First-principles data

BeTi in Pm-3m, Cu substituting for Ti, 1 in 32; MACE-MPA-0+D3(BJ) (machine-learned potential); energy of substitution: 0.62 eV
Nb2Pt3 in C2/m, monoclinic, Au_Pt (next to 8 Nb and 4 Pt), 1 in 21; DFT-PBEsol; energy of substitution: 0.94 eV
Zr2Pd9Zn in P4/mmm, Ta substituting for Zr, 1 in 4; PET-OMAD-S (machine-learned potential); energy of substitution: 1.12 eV
monoclinic InVO4 in C2/m, monoclinic, P_O (site 1 of 5), 1 in 32; DFT-HSE06; energy of substitution: 6.19 eV
Mg3Nb6O11 in P-3m1, trigonal, Al_Mg (6-fold site), 1 in 6; DFT (LDA) (remark: doubtful: it includes the strain energy of another functional's geometry); energy of substitution: 0.27 eV
scheelite-type BaWO4 in I41/a, tetragonal, Gd_Ba, 1 in 4; DFT-HSE06 (remark: doubtful: it includes the strain energy of another functional's geometry); energy of substitution: 1.34 eV
Ti4Ir7Si6 in Im-3m, Ta substituting for Ti, 1 in 8; MACE-MPA-0 (machine-learned potential); energy of substitution: 1.12 eV
Ge13Si in R3, rhombohedral, Al_Ge (site 5 of 5), 1 in 52; DFT-HSE06 (remark: doubtful); energy of substitution: 0.54 eV
Pd2AgSn4 in R-3m, rhombohedral, Ga_Sn (10-fold site), 1 in 16; DFT-PBEsol; energy of substitution: 0.01 eV
ordered Hf0.2Ti0.8Te2 in P-3m1, trigonal, Se_Te (site 5 of 5), 1 in 30; optPBE-vdW (remark: doubtful: it includes the strain energy of another functional's geometry); energy of substitution: -0.59 eV
ScTeS in Cmcm, orthorhombic, Br_Te, 1 in 12; DFT-r2SCAN; energy of substitution: -1.09 eV
YMnPt6 in P4/mmm, tetragonal, Zn_Pt (next to 4 Mn and 8 Pt), 1 in 24; r2SCAN+rVV10 (remark: doubtful: it includes the strain energy of another functional's geometry); energy of substitution: -0.70 eV
ZnSiO3 in Ibam, orthorhombic, Sb_Si, 1 in 8; DFT (LDA) (remark: doubtful: it includes the strain energy of another functional's geometry); energy of substitution: 6.42 eV
Rh6Al2B in Fm-3m, Cd substituting for Al, 1 in 8; MACE-MPA-0 (machine-learned potential); energy of substitution: 1.80 eV
Sr2CuO3 in Immm, orthorhombic, Ga_Cu, 1 in 5; r2SCAN+D3(BJ); energy of substitution: -1.17 eV
BaGa4O7 in Pmn21, orthorhombic, Cd_Ga (site 1 of 2), 1 in 16; DFT-HSE06; energy of substitution: 5.03 eV
Sr3Fe3Si2SbO14 in P321, trigonal, Mn_Fe, 1 in 6; r2SCAN+rVV10 (remark: not the ground state); energy of substitution: -0.89 eV
In3AlP3Sb in Pm, As substituting for Sb, 1 in 4; SevenNet-l3i5+D3(BJ) (machine-learned potential); energy of substitution: -0.59 eV
Sc6ZnTe2 in P-62m, hexagonal, Hf_Sc (12-fold site), 1 in 18; DFT-PBEsol; energy of substitution: 0.30 eV
RuCo2NiAl4 in P4/mmm, tetragonal, Pd_Ru, 1 in 4; DFT-PBEsol; energy of substitution: -0.43 eV
Cd2HgSe3 in I-4m2, tetragonal, As_Se (next to 4 Cd), 1 in 15; vdW-DF-cx (remark: doubtful: it includes the strain energy of another functional's geometry); energy of substitution: 1.93 eV
AuSnAs in P3m1, Bi substituting for Sn, 1 in 9; DFT-HSE06 (remark: doubtful: it includes the strain energy of another functional's geometry); energy of substitution: 0.27 eV
BeTe in R-3m, rhombohedral, Bi_Te, 1 in 26; HSE06+D3(BJ) (remark: doubtful: it includes the strain energy of another functional's geometry); energy of substitution: 2.35 eV
La2PtNi4Sb3 in C222, Cd substituting for Sb (5-fold site), 1 in 9; SOGGA (remark: doubtful: it includes the strain energy of another functional's geometry); energy of substitution: 1.98 eV
Sc4Au3Sn in R-3m, Zn substituting for Sn, 1 in 4; MACE-MPA-0 (machine-learned potential); energy of substitution: 0.24 eV
NbRhAs2 in Pnma, orthorhombic, Au_Rh, 1 in 8; MACE-MPA-0 (machine-learned potential); energy of substitution: 1.41 eV
YB4 in P4/mbm, tetragonal, Al_B (site 1 of 3), 1 in 32; DFT-r2SCAN; energy of substitution: 5.20 eV
In2Te3 in P1, triclinic, Zn_In (4-fold site), 1 in 14; rVV10 (remark: doubtful); energy of substitution: 0.22 eV
MgRhPdZn in F-43m, cubic, Ca_Mg, 1 in 8; DFT (LDA) (remark: doubtful); energy of substitution: 0.86 eV
TaWMo4Al2 in R-3m, Hf substituting for Ta, 1 in 4; MS-PBEl (remark: doubtful: it includes the strain energy of another functional's geometry); energy of substitution: 0.44 eV
CuZn15 in P-6m2, Ga substituting for Zn (site 1 of 5), 1 in 45; DFT-PBEsol (remark: doubtful); energy of substitution: 0.33 eV
SrCa2Pt9 in C2/m, monoclinic, Hf_Ca, 1 in 6; DFT-r2SCAN; energy of substitution: 0.78 eV